- orthorhombic O6RuSr2Zr [Amm2, #38], at p = 2 GPa: GGA-PBEsol net magnetization 0.1 Bohr magnetons per atom
- tetragonal Al2La3O9Ti [P4/mmm, #123]: RPBE net magnetization 0.1 Bohr magnetons per atom
- trigonal ReS8TiW2 [P3m1, #156], uniaxial ε_[11-20] = +2%, ε_⊥ = 0: GGA-PBEsol net magnetization 0.0 Bohr magnetons per atom
- orthorhombic FeNiPdPt [Pmmm, #47], uniaxial ε_[001] = +2%, ε_⊥ = 0: GGA-PBE net magnetization 1.2 Bohr magnetons per atom
- cubic CFe3Zr3 [Fd-3m, #227]: GGA-PBE net magnetization 0.6 Bohr magnetons per atom
- cubic CoFeMn2 [F-43m, #216], (111) plane strained biaxially by -1%: GGA-PBE net magnetization 1.7 Bohr magnetons per atom
- Cs3CeF6 [Fm-3m]: HSEsol net magnetization 0.1 Bohr magnetons per atom
- HfVO4 [P21/c]: LAK net magnetization 0.2 Bohr magnetons per atom